We ran PBEsol on Vac$_\text{Ru}$ (q = 0) in monoclinic RuOsSe$_4$ (space group P2/m, No. 10) (pure-element reservoirs, 24-atom supercell) and found that its formation energy is 2.10 eV.

We ran LDA on Vac$_\text{Y}$ (q = 0) in rhombohedral YScAsSe (space group R3m, No. 160) (pure-element reservoirs, 52-atom supercell) (remark: doubtful: it includes the strain energy of another functional's geometry) and found that its formation energy is 3.22 eV.

When Vac$_\text{Ca}$ (q = 0) (site 1 of 2) in trigonal ordered CaAuAs$_{0.5}$Sb$_{0.5}$ (space group P3m1, No. 156) (pure-element reservoirs, 24-atom supercell) is calculated with HSE06 (remark: doubtful: it includes the strain energy of another functional's geometry), the formation energy is 2.96 eV.

We ran PET-OMat-S (machine-learned potential) on Vac$_\text{Ni}$ (q = 0) (site 2 of 2) in hexagonal Ni$_6$CuGe (space group P-6m2, No. 187) (pure-element reservoirs, 24-atom supercell) and found that its formation energy is 1.10 eV.